Simulation summary

Calculations on Pt diffusion by exchange with a vacancy in Si₂Ti [Fddd, No. 70] (Si-site substitutional–vacancy pair, vacancy also on the Si site, a shortest and c longest axis) with PBEsol on r2SCAN geometries (remark: not checked against measurements; an upper bound; activation energies built on it missed their lab check) yield a diffusion barrier along [11̄0] of 1.22 eV, an upper bound on the barrier to 3D long-range migration, Em of 1.30 eV and an energy of the highest solute–vacancy exchange transition state above the lowest-energy solute–vacancy pair of 0.84 eV.
With optB88-vdW//r2SCAN+rVV10, we obtain for the reaction Cl* + B2H6 → H* + B2H5Cl on Si0.5Ge0.5(100)-(2×1), with one Cl on each dimer atom (1.22 nm² cell) (remark: not checked against measurements; one random arrangement of the alloy) a ΔEr for forming the adsorbed products from the non-interacting reactants of 0.15 eV, a ΔEr for non-interacting reactants going to non-interacting products of 0.30 eV and an E_des of the gaseous product of 0.15 eV.
Calculations on the reaction Si-N + H2O → Si-OH + H-N of one molecule with one Si-N bond in SiN:H (amorphous, H content 20 at.%, model Si₄₄N₆₂H₂₆) (a single typical 1.71 Å bond between the attacked Si (bound to 4 N) and the leaving N (bound to 3 Si, angles to the bond 111° and 131°)) with PBE0-D3(BJ) on r2SCAN+rVV10 geometries (remark: the same calculation in r2SCAN+rVV10 missed its lab check on reaction energies; the glass is a bond-switching model; other bonds change too; the attacked bond doesn't fully break) yield an overall reaction energy from the free gas molecule and guest-free glass to the product (negative if downhill) of 1.01 eV.
Calculations on N₂* dissociation to 2 N* on Mo(321) with rev-vdW-DF2 yield a TS bond distance of the cleaving N–N bond of 1.72 Å, a rigid-slab imaginary frequency at the first-order saddle point, given as a positive number of 540 cm⁻¹, a net charge on the adsorbate at the saddle point (Bader partitioning) of -1.84 e and a zero-point vibrational energy correction to the forward reaction barrier of -0.04 eV.